When aminated m-HfO$_{2}$(001) (3.8 bridging NH$_{2}$, 3.8 bridging OH per nm²) with adsorbed N$_{2}$H$_{4}$ (coverage 0.95 per nm², intact) is calculated with r2SCAN+rVV10 (remark: the surface is metastable, as it has a lower form), the shortest bond from adsorbate N to surface Hf is 2.44 Å, the shortest H···O hydrogen-bond distance (adsorbate N-H donor) is 2.06 Å, the maximum adsorption-induced N–H bond length change is 0.006 Å and the largest change in d(N–N) from the free to the adsorbed molecule is 0.001 Å.